Calculated properties

We ran r²SCAN+U on clinopyroxene FeNaGe2O6 and found that its formation energy is -1.93 eV/atom.
When UAcRb2S4 (P2/m, monoclinic) is calculated with r²SCAN+rVV10 shifted to the HSE06 gap, the refractive index at 589 nm (along b) is 1.88, the refractive index at 589 nm (at 3° from a) is 1.98 and the refractive index at 589 nm (nearly perpendicular to the ab plane) is 2.08.